| Formula | Symmetry | System | Theory | Remark | Surface energy [J/m2] | experiment |
|---|---|---|---|---|---|---|
| Ag4TiS4 | I-42m, No. 121 | (100) face, 8.8 Å thick film | PBE | doubtful: it includes the strain energy of another functional's geometry | 0.50 | - |
| CuZn | R-3m | (11-20) surface, 6.5 Å film | LDA | - | 1.70 | - |
| InAl2As3 | I-4m2, No. 119 | (100) face, 4.1 Å thick film | PET-OMat-S (machine-learned potential) | - | 0.50 | - |
| CaCd3 | Pm-3m | (111) surface, 7.9 Å film | r2SCAN | doubtful: it includes the strain energy of another functional's geometry | 0.55 | - |
| AuInSn2 | P4/mmm, No. 123 | (110) face, 4.8 Å thick film | PBEsol | - | 0.50 | - |
| ordered CdS0.5Se0.5 | P3m1, No. 156 | (11-20) face, 10.5 Å thick film | MACE-MPA-0 (machine-learned potential) | - | 0.24 | - |
| FeB-type TiSi | Pnma | (010) surface, 7.2 Å film | PBEsol | - | 2.18 | - |
| Pt2Ni2GeSi | P3m1 | (11-20) surface, 3.9 Å film | PBEsol | - | 1.77 | - |
| ZrTiNbN3 | Imm2, No. 44 | (010) face, 8.8 Å thick film | r2SCAN | - | 1.49 | - |
| In3Sn | Cm, No. 8 | (010) face, 8.3 Å thick film | PBEsol | - | 0.26 | - |
| ZrCoBi | F-43m, No. 216 | (110) face, 11.0 Å thick film | PBEsol | doubtful: it includes the strain energy of another functional's geometry | 1.67 | - |
| B2 LaZn | - | (110) face, 10.6 Å thick film | PBE+D4 | doubtful: it includes the strain energy of another functional's geometry | 0.94 | - |
| TiO2(B) | C2/m | (001) surface, 19.0 Å film | PBE | - | 0.39 | TiO2 (rutile, P42/mnm): mean surface energy = 2.2 J/m² (surface enthalpy) |
| YVO4 | I41/amd | (110) surface, 10.1 Å film | MACE-MPA-0 (machine-learned potential) | - | 0.84 | - |
| IrRhAl2 | P4/mmm, No. 123 | (110) face, 4.2 Å thick film | r2SCAN | - | 2.29 | - |
| ordered NbW0.5Mo0.5 | Cmmm, No. 65 | (010) face, 9.1 Å thick film | r2SCAN | doubtful: it includes the strain energy of another functional's geometry | 2.67 | - |